Calculations on the (0 1 0) surface plane of SnGe<sub>4</sub>Si in Cm (slab thickness 6.1 Å, H-passivated) with HSE yield a VBM depth below vacuum of 4.93 eV. With HSE, we obtain for a (10-10) slab of MgCd<sub>3</sub>Zn<sub>2</sub>S<sub>6</sub> (thickness ≈ 12 Å, indexed as {11-20} in the underlying hexagonal cell, Te substituted for the outermost S) a VBM depth below vacuum of 6.56 eV.